Computed values

We ran MS0 on neutral niobium on the tantalum site (NbTa) in ordered Ta0.125Nb0.875 in I4/mmm, no. 139 (supercell size: 32 atoms) and found that its N(E) within ~0.4 eV of EF is 1.407 states/eV per atom.

When an iridium-on-strontium substitution (IrSr) in tetragonal SrMoO4 (1-in-4 replacement) is calculated with r²SCAN, the net spin magnetic moment per cell is 1 Bohr magnetons and the max. atomic spin moment ms is 0.583 Bohr magnetons.

We ran HSE06 on a zirconium-on-strontium substitution (ZrSr) in SrRuRhP2 in I-4m2, no. 119 (1-in-5 replacement) (remark: doubtful: it includes the strain energy of another functional's geometry) and found that its substitution energy E_sub is 2.2 eV.

We ran HSE06 on an arsenic-on-tin substitution (AsSn) (site 1 of 3) in Ba2MgAg3Sn4 in C222, no. 21 (1-in-12 replacement) and found that its N(E) within ~0.4 eV of EF is 0.357 states/eV per atom.

When the (001) surface of Ta6Mo5Co in Immm (20.2 Å film) is calculated with PBEsol, the work function φ is 4.8 eV.

We ran SevenNet-l3i5 (machine-learned potential) on a (100)-oriented surface of Zr2N2O in I4/mmm, no. 139 (6.0-Å-thick slab) and found that its surface formation energy is 0.9 J/m2.

When Br substituting for Te (site 3 of 6) in CdZn3STe3 in Pm (1 in 12) is calculated with r²SCAN, the a-axis lattice constant is 10.21 angstrom, the lattice constant b is 4.225 angstrom, the c-axis length is 10.28 angstrom, the average distance from the dopant site to its 4 nearest neighbors is 2.778 angstrom and the relative variation of the volume per atom is -0.121 %.

When Al3BNAs2P in Cm, no. 8 is calculated with r²SCAN, the ΔE_mix vs. Cm Al3BNP3 and Cm Al3BNAs3 is -18.59 meV per atom.

We ran PBEsol on TiTa4NbC6 in Pmm2, no. 25 and found that its N(E) within ~0.4 eV of EF is 0.320 states/eV per atom.

We ran GFN1-xTB (tight binding) on NbTi3O8 in Cm, no. 8 and found that its N(E) within ~0.4 eV of EF is 0.515 states/eV per atom.

We ran MS-B86bl on a neutral Cu interstitial in Au5Ag2Cu in C2/m (32-atom cell) and found that its N(E) within ~0.4 eV of EF is 0.297 states/eV per atom.

We ran r²SCAN on Pb substituting for Mn in MnCo2Al in Fm-3m (25% Pb) and found that its a-axis lattice constant is 5.791 angstrom, its average distance from the dopant site to its 8 nearest neighbors is 2.573 angstrom and its relative variation of the volume per atom is 7.045 %.

We ran r²SCAN on a neutral magnesium vacancy (VMg) (next to 4 S) in Mg3Cd3S5Te in Cm, no. 8 (supercell size: 36 atoms) (remark: doubtful: the moment doesn't fit the electron count, so bands are partly filled on this k-mesh) and found that its net spin magnetic moment per cell is 1.006 Bohr magnetons and its max. atomic spin moment ms is 0.305 Bohr magnetons.

We ran r²SCAN on V substituting for Mn in EuCu3Mn4O12 in Im-3 (1 in 8) (remark: not the ground state; doubtful) and found that its max. atomic spin moment ms is 6.250 Bohr magnetons.

When an atomically thin sheet of NiO2 in P63mc, no. 186 (2-layer-thick film) is calculated with HSE06+D3, the nearest-neighbor distance averaged over all atoms is 1.847 angstrom, the thickness excluding van der Waals radii is 6.461 angstrom and the mean interlayer distance is 4.594 angstrom.

When a germanium-on-tin substitution (GeSn) in Ag3SnSe3 in R-3, no. 148 (1-in-4 replacement) is calculated with r²SCAN (remark: doubtful: the cells may differ in a second way, such as a distortion that only some of them made, so their differences needn't come from the stated change), the N(E) within ~0.4 eV of EF is 0.216 states/eV per atom.

When a neutral Si vacancy (site 1 of 7) in Ge5Si7C4 in P1 (32-atom cell) is calculated with HSE06, the N(E) within ~0.4 eV of EF is 0.116 states/eV per atom.

When a gold-on-nickel substitution (AuNi) in ZrNi4In in F-43m, no. 216 (1-in-16 replacement) is calculated with HISS, the N(E) within ~0.4 eV of EF is 0.553 states/eV per atom.

When a lead-on-gallium substitution (PbGa) in Zr2GaSb3 in P-4m2, no. 115 (1-in-4 replacement) is calculated with PET-MAD-S 1.6 (machine-learned potential), the substitution energy E_sub is 1.0 eV.

We ran MACE-MPA-0 (machine-learned potential) on ordered Ta0.5Nb1.5Ru3 in Amm2, no. 38 and found that its formation energy per atom is -0.1 eV atom⁻¹.

We ran PBEsol on a neutral tin vacancy (VSn) in ordered Sn0.25Ge0.25Si0.5Se2 in C2, no. 5 (supercell size: 48 atoms) and found that its calculated HOMO-LUMO gap is 0.385 eV.

We ran GW (G0W0@HSE06) on Ca2MgAsBi in Cmc21, no. 36 and found that its calculated energy band gap is 1.7 eV.

We ran vdW-DF3-opt1 on Ru substituting for Mg (site 1 of 2) in Mg2SiO4 in P-3m1 (1 in 8) and found that its calculated HOMO-LUMO gap is 1.061 eV.

When GaAl4P2As3 in I-4m2 is calculated with PBEsol, the polycrystalline transverse sound velocity is 3.482 km/s and the θD^el is 412.8 K.

When Pt substituting for Rh in CrRh3 in Pm-3m (16.7% Pt) is calculated with LAK, the N(E) within ~0.4 eV of EF is 1.145 states/eV per atom, the spin polarization near the Fermi level is 27.98 %, the net spin magnetic moment per cell is 3.946 Bohr magnetons and the max. atomic spin moment ms is 3.179 Bohr magnetons.

When a neutral tin vacancy (VSn) in Sr3PdSn3Bi2 in P31m, no. 157 (supercell size: 27 atoms) is calculated with PBEsol, the N(E) within ~0.4 eV of EF is 0.444 states/eV per atom.

We ran HSE06 on Cd substituting for In in Mg6LaIn2 in P4/mmm (1 in 8) (remark: doubtful: it includes the strain energy of another functional's geometry) and found that its substitution energy E_sub is 0.3 eV.

When a tin-on-aluminum substitution (SnAl) (next to 4 P) in ordered AlP0.75As0.25 in P-4m2, no. 115 (1-in-16 replacement) is calculated with HSE06 (remark: doubtful), the substitution energy E_sub is 2.4 eV.

When ordered NaSn0.5Ge0.5F2Br in Pm, no. 6 is calculated with HSE06, the mean atomic volume is 21 Å³ per atom.

When CsRbTe3 in Cmc21 is calculated with LDA, the calculated minimum direct band gap is 0.767 eV.

We ran HSE06 on a copper-on-cadmium substitution (CuCd) in Ag2CdSiSe4 in I-42m, no. 121 (1-in-4 replacement) and found that its calculated largest energy gap near the Fermi level is 1.230 eV and its calculated HOMO-LUMO gap is 0.000 eV.

When a manganese-on-magnesium substitution (MnMg) in NaCl-type MgSe (1-in-27 replacement) is calculated with MS1, the calculated largest energy gap near the Fermi level is 1.967 eV and the calculated HOMO-LUMO gap is 1.967 eV. As measured, undoped MgSe (zinc blende, F-43m) has a band gap of 4.05 eV (300 K).